DFT results

At the LAK on r2SCAN geometries level, a Zn atom (bonded to 4 O; 3.13 Å from the defect) at an O vacancy holding one H (charge -1; as H on metal; the missing O was bonded to 1 In, 2 Ga and 1 Zn; nearest metals Ga at 2.0 Å, Zn at 2.0 Å, Ga at 2.2 Å, In at 2.4 Å and Zn at 3.3 Å) in InGaZnO4 in the amorphous phase (remark: such values missed their lab check; a learned potential made the glass; it may ionize in a larger cell; metals trap two of the electrons, and in HSE06 such forms are almost never as stable as charge +1; the sign means little, as η is near 1) shows a nuclear quadrupole coupling constant C_Q of ⁶⁷Zn of -18.0 MHz.